{"compound": "Pt₂GeSi", "space_group": "P2₁/m", "system": "(010) facet, film 7.3 angstroms in thickness", "method": "DFT-PBE", "remark": "doubtful: it includes the strain energy of another functional's geometry", "surface energy [J/m²]": 1.3}
{"compound": "In₅PSb₄", "space_group": "R3m", "method": "DFT-r2SCAN", "lattice constant a [Å]": 4.546, "lattice constant c [Å]": 55.74}
{"compound": "WPt", "space_group": "P4/mmm", "system": "neutral vacancy on the tungsten sublattice, 32-atom cell, W-rich growth conditions", "method": "LAK", "remark": "doubtful: it includes the strain energy of another functional's geometry", "formation energy [eV]": 0.8}
{"compound": "Li₂Mg", "space_group": "Cmcm", "method": "r2SCAN+D3(BJ)", "density of states within about 0.2 eV of the Fermi level [states/eV per atom]": 0.446}
{"compound": "Mo₂S₃Te", "space_group": "P3m1", "system": "neutral vacancy on the molybdenum sublattice (next to 3 S and 3 Te), 24 atoms per supercell", "method": "RPBE", "remark": "doubtful: the moment doesn't fit the electron count, so bands are partly filled on this k-mesh", "theoretical gap between filled and empty levels [eV]": 0.000}
{"compound": "TiCrN₂", "space_group": "P4/mmm", "system": "(110) facet, film 4.2 angstroms in thickness", "method": "DFT-r2SCAN", "remark": "doubtful: it includes the strain energy of another functional's geometry", "surface energy [J/m²]": 1.4}
{"compound": "CuAu-ordered Ga₂PAs", "space_group": "P4̄m2", "system": "substitutional germanium impurity at the arsenic site, 1 in every 8 substituted", "experiment": "undoped GaP0.5As0.5 (alloy, F-43m): band gap = 2.05 eV", "method": "DFT-r2SCAN", "theoretical widest gap near the Fermi level [eV]": 1.362, "theoretical gap between filled and empty levels [eV]": 0.000}
{"compound": "InAlAsSb", "space_group": "R3m", "system": "(112̄0) facet, film 8.8 angstroms in thickness", "method": "SCAN", "electron affinity [eV]": 4.0}